{"compound": "Fr₃Mn₂I₈", "space_group": "R3̄m, No. 166", "method": "HSE06", "calculated band gap Eg [eV]": 0.00}
{"compound": "Li₂TiCl₆", "space_group": "R3̄, No. 148", "method": "r2SCAN+rVV10 shifted to the HSE06 gap", "refractive index extrapolated to infinite wavelength": 1.98, "high-frequency dielectric constant": 3.92, "RI at 589 nm": 2.08, "zero-frequency electronic birefringence Δn(0)": 0.021, "optical birefringence at 589 nm": 0.020, "νd": 12}
{"compound": "RhCu₂Au", "space_group": "P4/mmm, No. 123", "method": "r2SCAN", "rhodium electric field gradient (Vzz) [×10²¹ V/m²]": -3.25, "asymmetry parameter of the electric field gradient at Rh": 0.00, "copper electric field gradient (Vzz) [×10²¹ V/m²]": -0.57, "asymmetry parameter of the electric field gradient at Cu": 0.00, "Cu NQCC (absolute value) [MHz]": 3.02, "maximum copper nuclear quadrupole resonance (NQR) frequency [MHz]": 1.51}
{"compound": "TiNi₉Sn₂", "space_group": "P4/mmm, No. 123", "method": "r2SCAN", "volume-normalised absorption cross-section of a small spherical particle in water over 400–700 nm [μm²/μm³]": 15, "volume-normalised absorption cross-section of a small spherical particle in water over 700–1350 nm [μm²/μm³]": 2.7}
{"compound": "Ni₂Cu₅Ga", "space_group": "Pbam, No. 55", "method": "r2SCAN", "interband contribution to ε2 at 0.5 eV": 107, "interband contribution to ε2 at 0.75 eV": 93, "interband contribution to ε2 at 1 eV": 48, "interband contribution to ε2 at 1.25 eV": 30, "interband contribution to ε2 at 1.5 eV": 25, "interband contribution to ε2 at 2 eV": 17}
{"compound": "Rb₂CePd₃S₆", "space_group": "Fmmm, No. 69", "method": "r2SCAN+rVV10", "palladium 4d band centre (filled states only, valence band top at zero) [eV]": -2.55, "S 3p orbital occupancy per atom": 4.6, "sulfur 3p band centre (filled states only, valence band top at zero) [eV]": -2.42}
{"compound": "SrIn₈", "space_group": "I4/mmm, No. 139", "method": "r2SCAN", "rigidity modulus [GPa]": 6.4, "tensile modulus [GPa]": 18.3, "Poisson ratio (ν)": 0.42, "crystal density [g/cm³]": 6.77, "incompressibility K [GPa]": 38.0, "AU": 6.8}
{"compound": "Mn₃Rh₄Sn", "space_group": "I4/mmm, No. 139", "method": "r2SCAN", "magnetic moment on the rhodium atom [μB]": 0.48, "magnetic moment on the tin atom [μB]": -0.04}
{"compound": "BaCu(CO₃)F₂", "space_group": "P6₃/m, No. 176", "method": "r2SCAN+U", "O NQCC (absolute value) [MHz]": 7.17, "maximum oxygen nuclear quadrupole resonance (NQR) frequency [MHz]": 2.03, "fluorine electric field gradient (Vzz) [×10²¹ V/m²]": 8.09, "asymmetry parameter of the electric field gradient at F": 0.00}
{"compound": "ZrRhGa₄", "space_group": "Cmcm, No. 63", "method": "r2SCAN", "minimum Rh–Ga interatomic distance [angstrom]": 2.41, "Ga–Ga nearest-neighbor distance [angstrom]": 2.67, "minimum Zr–Ga interatomic distance [angstrom]": 2.72}
{"compound": "Au₅Sn₄Sb", "space_group": "R3̄m, No. 166", "method": "r2SCAN", "reflectivity (450 nm) [%]": 83, "reflectivity (550 nm) [%]": 82, "reflectivity (633 nm) [%]": 82, "reflectivity (650 nm) [%]": 82}
{"compound": "MnTi₂O₅", "space_group": "C2/c, No. 15", "method": "r2SCAN+U", "C11 [GPa]": 274, "C12 [GPa]": 132, "C13 [GPa]": 131, "C22 [GPa]": 291, "C23 [GPa]": 91.1, "C33 [GPa]": 300}
{"compound": "BaPd₈P₂", "space_group": "C2/m, No. 12", "method": "r2SCAN", "reflectivity (450 nm) [%]": 51, "reflectivity (550 nm) [%]": 54, "reflectivity (633 nm) [%]": 55, "reflectivity (650 nm) [%]": 55}
{"compound": "Zr₆In₂S", "space_group": "Fm3̄m, No. 225", "method": "HSE06", "calculated smallest direct gap [eV]": 0.20, "calculated SOC-corrected band gap [eV]": 0.13, "calculated minimum direct band gap with spin-orbit coupling [eV]": 0.20}
{"compound": "TaRuRhGe", "space_group": "I4̄m2, No. 119", "system": "Ru-99 Mossbauer data", "method": "r2SCAN", "Ru isomer shift δ (vs. Ru metal) [mm/s]": -0.39, "eQV_zz(Ru) [mm/s]": -0.14, "ruthenium electric field gradient (Vzz) [×10²¹ V/m²]": -1.81, "asymmetry parameter of the electric field gradient at Ru": 0.00}
{"compound": "UAs₂S₆", "space_group": "P4₂/m, No. 84", "method": "r2SCAN+rVV10", "average volume per atom [Å^3/atom]": 26.6}
{"compound": "YIr₃Ge₂", "space_group": "P6/mmm, No. 191", "method": "r2SCAN", "CIELAB lightness L*": 83, "color coordinate a*": -3, "CIE 1976 b* coordinate": 19, "C*": 19}
{"compound": "Ca₆Cu₂Al", "space_group": "Immm, No. 71", "method": "r2SCAN", "calculated band gap Eg [eV]": 0.00}
{"compound": "SrSn(IO₃)₆", "space_group": "R3̄, No. 148", "method": "r2SCAN", "O 2p orbital occupancy per atom": 4.9, "oxygen 2p band centre (filled states only, valence band top at zero) [eV]": -2.05}
{"compound": "C₁₃H₈AgF₃N₂O₃S₂", "space_group": "P1̄, No. 2", "method": "r2SCAN+rVV10", "average volume per atom [Å^3/atom]": 11.1}
{"compound": "La₂UO₆", "space_group": "Immm, No. 71", "method": "r2SCAN", "U 5f orbital occupancy per atom": 2.4, "uranium 5f band centre (filled states only, valence band top at zero) [eV]": -1.61, "O 2p orbital occupancy per atom": 4.6, "oxygen 2p band centre (filled states only, valence band top at zero) [eV]": -1.80}
{"compound": "Rb3PuBr6", "space_group": "P21/c", "method": "r2SCAN+rVV10 shifted to the HSE06 gap", "refractive index extrapolated to infinite wavelength": 1.63, "high-frequency dielectric constant": 2.66, "RI at 589 nm": 1.65, "zero-frequency electronic birefringence Δn(0)": 0.007, "optical birefringence at 589 nm": 0.007, "νd": 47}
{"compound": "Ba₂SnTe₃", "space_group": "P3̄m1, No. 164", "method": "r2SCAN+rVV10 shifted to the HSE06 gap", "refractive index at 589 nm (E ⊥ c)": 3.52, "refractive index nc at 589 nm": 3.30}
{"compound": "Yb2Ti2O5Se2", "space_group": "C2/m", "method": "r2SCAN", "minimum Ti–O interatomic distance [angstrom]": 1.80, "minimum Yb–O interatomic distance [angstrom]": 2.39, "minimum Yb–Se interatomic distance [angstrom]": 2.88}
{"compound": "Y3Rh2Sn7", "space_group": "Cmmm", "method": "r2SCAN", "N_4d(EF) of Y in states/(eV·Y atom)": 0.65, "N_4d(EF) of Rh in states/(eV·Rh atom)": 0.47, "N_5s(EF) of Sn in states/(eV·Sn atom)": 0.062, "N_5p(EF) of Sn in states/(eV·Sn atom)": 0.30}
{"compound": "Na₂Pb₃NpSe₆", "space_group": "C2/m, No. 12", "method": "r2SCAN+rVV10 shifted to the HSE06 gap", "refractive index n at 20° from [100] (λ = 589 nm)": 3.18, "principal refractive index at 589 nm (5° from b)": 3.26, "n (λ = 589 nm, E at 38° to c)": 3.47}
{"compound": "C₆H₄N₃Cl", "space_group": "P1̄, No. 2", "method": "r2SCAN+rVV10", "C24 [GPa]": -2.5, "C25 [GPa]": 0.1, "C26 [GPa]": 1.0, "C34 [GPa]": 12.2, "C35 [GPa]": -3.4, "C36 [GPa]": -1.4}
{"compound": "C8H8BrNOTe", "space_group": "C2/c", "method": "r2SCAN+rVV10", "minimum C–H interatomic distance [angstrom]": 1.08, "minimum O–N interatomic distance [angstrom]": 1.29, "minimum C–N interatomic distance [angstrom]": 1.34, "C–C nearest-neighbor distance [angstrom]": 1.37, "minimum C–Te interatomic distance [angstrom]": 2.06, "minimum Te–Br interatomic distance [angstrom]": 2.68}
{"compound": "RbLi6NbO6", "space_group": "R-3m", "method": "HSE06", "calculated band gap Eg [eV]": 5.33}
{"compound": "Ti2Ta2Zn", "space_group": "Fmmm", "method": "r2SCAN", "paramagnetic Curie temperature θp [K]": 228}
{"compound": "C₂₁H₁₂F₃NO₃", "space_group": "P1̄, No. 2", "method": "r2SCAN+rVV10", "nitrogen electric field gradient (Vzz) [×10²¹ V/m²]": -7.14, "asymmetry parameter of the electric field gradient at N": 0.24, "N NQCC (absolute value) [MHz]": 3.53, "maximum nitrogen nuclear quadrupole resonance (NQR) frequency [MHz]": 2.85}
{"compound": "PrNi₉In₂", "space_group": "P4/mbm, No. 127", "method": "r2SCAN", "electronic DOS at the Fermi energy [per eV per atom]": 0.77}